Compound	Space group	Case	Method	Remark	Result	measured
hexagonal La3Th2Si3C	#193	(10-10) surface	r²SCAN	-	work function φ 2.79 eV	-
RaAgAuGeS4	P21212	-	HSE06	-	computed VBM–CBM gap 2.10 eV	-
triclinic MgFe5V6O24	#1	-	r2SCAN+U	-	formation enthalpy -2.11 eV per atom	-
LaHf3N4	P63/mmc	-	r²SCAN	-	incompressibility 216 GPa	-
tetragonal TlGaSe2	#140	temperature: 300	PET-OMAD, anharmonic (SCPH), static frequency at 300 K, on a structure that the potential relaxed and DFT didn't	-	lowest static optical phonon frequency at Γ (SCPH, ML potential, 300 K) 21 cm-1	-
Mg16IrAs7N24	Pm	-	r2SCANh	-	mean atomic volume 12.0 Å3/atom	-
tetragonal Ca7Ta16PoO48	#121	-	r2SCANh	-	computed band gap with SOC 1.90 eV; mass density 7.38 g/cm^3; energy relative to competing phases 97 meV atom⁻¹	-
orthorhombic CO2	#62	-	rev-vdW-DF2	-	mass density 1.56 g/cm^3; energy relative to competing phases 21 meV atom⁻¹	CO2 (solid, Pa-3): density 1.56 g/cm³ (solid)
Ni7MnO8	Fm-3m	-	r2SCAN+U	-	formation enthalpy -1.32 eV per atom	-
Ac2MgTiS6	P21/c	-	r2SCAN+rVV10	-	shear modulus 36 GPa; Young modulus 93 GPa	-
rhombohedral Ir2(SO4)3	#148	start: r²SCAN	G0W0 from r2SCAN	-	lowest direct r2SCAN+G0W0 bandgap 4.55 eV; Eg,dir − Eg (G0W0 on r2SCAN) 0.02 eV	-
Bi12Te17	C2/m	-	r2SCAN+rVV10	-	mean atomic volume 43.3 Å3/atom	-
hexagonal Y2MnOs3	#194	-	r²SCAN	-	magnetization M 0.00 μ_B/atom	-
trigonal Cd3Sn2TeI4Br4	#164	-	r2SCAN+rVV10	-	formation enthalpy -0.72 eV per atom	-
tetragonal CaY2O2	#139	(0 0 1) surface	r2SCAN+rVV10	-	E_surf 0.77 J/m2	-
hexagonal Ti5Ga4	#193	-	r²SCAN	the magnetic order is undecided	magnetization M 0.27 μ_B/atom	-
orthorhombic K2TaVN4	#61	(1 0 2) surface	r²SCAN	-	E_surf 1.43 J/m2	-
orthorhombic ZnSe2O5	#60	-	r²SCAN	-	incompressibility 70 GPa	-
Ba2PbHfO6	R-3	-	r²SCAN	-	mean atomic volume 15.1 Å3/atom	-
NaLiCd2Al2F12	I41/acd	-	r2SCAN+rVV10	-	formation enthalpy -3.24 eV per atom	-
CsAg7Bi8F32	Cm	-	r2SCAN0	-	mass density 6.97 g/cm^3; energy relative to competing phases 29 meV atom⁻¹	-
monoclinic LiMgCoO3	#12	-	r2SCAN+rVV10	-	formation enthalpy -2.19 eV per atom	-
cubic ScMg3	#217	-	r²SCAN	-	magnetization M 0.00 μ_B/atom	-
orthorhombic Cs2CdZnSc2Se3S3	#38	-	r²SCAN	-	mean atomic volume 27.6 Å3/atom	-